Crystal & Space group & System & Method & Remark & Bader charge of the Nb atom (defect charge +2) [e] \\
\hline
Cu2O & Pn-3m, No. 224 & point defect Nb_Cu & r²SCAN & this charge state isn't settled & 1.52 \\